compound & symmetry & functional & θ_D from the mean sound velocity [K] \\
\hline
GaPdBa2 & R3m, #160 & PBEsol & 100.0 \\
CaCd2Sb2 & C2/m & PBEsol & 199.5 \\
YCuP & P-6m2 & PBEsol & 476.5 \\
PbGa2Te4 & C2/m, #12 & PBEsol & 144.6 \\
CuMgRbSe2 & Cmme, #67 & PBEsol & 172.1 \\
CdAsP & I2_12_12_1, #24 & r2SCAN & 257.6 \\
Ga2ScN3 & Imm2, #44 & PBEsol & 507.8 \\
AlRu5W2 & Amm2, #38 & PBEsol & 392.6 \\
Cd2MgSeSTe & Cm, #8 & PBEsol & 195.2 \\
Hf2Zn2S5O & P1, #1 & MACE-MPA-0 (machine-learned potential) & 281.6 \\
ordered KMg0.5Zn0.5AuSe2 & C222, #21 & PET-OMat-S+D3(BJ) (machine-learned potential) & 123.2 \\
CdCu2GeTe2Se2 & Fmm2, #42 & PET-MAD-S 1.6 (machine-learned potential) & 211.1 \\
RuNbGe & P-6m2, #187 & PBEsol & 416.9 \\
ZnCuIrCa & R3m, #160 & r2SCAN & 249.0 \\
NiCu2W & Pmmm, #47 & HSE06 & 281.2 \\
AlSr2AsO6 & Fm-3m, #225 & r2SCAN & 717.6 \\